According to HSE06, Hg2Cd5S6Se (space group Imm2, no. 44) (+2% [100] uniaxial strain, lateral dimensions fixed) has a softest optical mode frequency at q = 0 (negative if unstable) of 25.40 1/cm.
According to MGGAC, LaLi2AgP2 (space group P-3m1, no. 164) has a CBM effective mass of 0.27 m_e.
According to SOGGA11, MoNb3S8 (space group R3m, no. 160) (+3% equibiaxial strain in (0001), other strain components zero) has an electronic DOS in a window of about ±0.4 eV centered on the Fermi energy of 0.698 states/eV per atom.
According to MACE-MPA-0 (machine-learned potential), CrB-type MoB (biaxially strained by -1.6% in the (001) plane) has a ΔE vs. the undeformed cell of 12.22 meV atom⁻¹ and a mean in-plane stress σ∥ (positive = tensile) of -12.09 GPa.
At the HSE06 level, half-Heusler SnAuSc (at 2 gigapascals) shows a unit cell dimension a of 6.420 angstrom, a D_calc of 9.052 g cm⁻³, an average nearest-neighbor distance of 2.780 angstrom, a shortest Sn–neighbor distance in the first coordination shell of 2.780 angstrom, a maximum distance from Sn to its first-shell neighbors of 2.780 angstrom and a volumetric change of -1.880 %. Experiment gives SnAuSc (MgAgAs type, F-43m) at ambient pressure a = 6.422 Å (X-ray powder diffraction).
According to PBEsol+DMFT, NbHfTiC3 (space group Imm2, no. 44) has a maximum long-time d-shell magnetic moment in the paramagnetic phase of 0.051 μ_B, a largest instantaneous d-shell moment m_inst of 1.641 μ_B and a quasiparticle mass enhancement of 1.045.
At the SevenNet-l3i5 (machine-learned potential) level, NbAlPb2O6 (space group Fm-3m, no. 225) shows an enthalpy of formation of -2.09 eV atom⁻¹.
At the r2SCAN level, Au4Sn (space group I-42m) shows an atomic volume of 21.7 Å³/atom.
According to r2SCAN, InCuPdHf (space group F-43m, no. 216) (+4.5% equibiaxial strain in (110), other strain components zero) (remark: without LO-TO splitting) has a highest Γ-point phonon frequency of 142 1/cm.
According to HSE06, GaSc3 (space group I4/mmm, no. 139) has an atomic volume of 21.5 Å³/atom.
At the r2SCAN level, ZnSiSb2 (space group I-42d) shows a D_calc of 5.094 g cm⁻³, an average nearest-neighbor distance of 2.605 angstrom, a unit cell dimension a of 6.064 angstrom, a unit-cell parameter c of 11.95 angstrom and a Si–neighbour distance averaged over the 4 closest atoms of 2.597 angstrom.
According to HSE06, Al3InPSb3 (space group Pmm2, no. 25) has a bulk modulus K of 59 GPa.